Computed values

Formula; System; Method; Remark; Log10 of the uptake rate on Cu(111) over that on SiOCH (150 °C); Log10 of the uptake rate on Cu(111) over that on SiOCH (250 °C); Log10 of the uptake rate on Cu(111) over that on SiOCH (350 °C)
bare Cu(111) versus methylated amorphous SiO2 (SiOCH model) with 2.8 Si-CH3 per nm² and 1.4 OH per nm²; "initial uptake of (2,4-dimethylpentadienyl)(ethylcyclopentadienyl)ruthenium after the inhibitor bis(dimethylamino)dimethylsilane (100 Pa; a full layer wherever it stays), 10 Pa precursor partial pressure"; transition-state theory on optB88-vdW//r2SCAN+rVV10 (no better than guessing on published processes); "r2SCAN+rVV10 missed its lab check on sticking probabilities; first steps on ideal surfaces, not a film's selectivity; one patch of a glass that a learned potential made; the slab may have a lower form; this approach missed its lab check on selectivity; uptake on Cu(111) may be too high; uptake on SiOCH is rough"; 11.8; 8.9; 6.8